{"formula": "gas-phase reaction Ru(Me-amd)3 → Ru(Me-amd)2 + Me-amd", "case": "Me-amd: N,N'-dimethylacetamidinato", "xc": "a collision-limit estimate on ωB97M-V//PBE0-D3(BJ)", "remark": "not checked against measurements", "upper limit of log10 k∞ (k∞ in s⁻¹) at 200 °C": -7.9, "upper limit of log10 k∞ (k∞ in s⁻¹) at 300 °C": -2.7, "upper limit of log10 k∞ (k∞ in s⁻¹) at 400 °C": 0.9}
{"formula": "gas-phase reaction Zr(SiH3)4 → Zr(SiH3)3 + SiH3", "xc": "a collision-limit estimate on ωB97M(2)//PBE0-D3(BJ)", "remark": "not checked against measurements", "upper limit of log10 k∞ (k∞ in s⁻¹) at 300 °C": -2.4, "upper limit of log10 k∞ (k∞ in s⁻¹) at 400 °C": 0.6}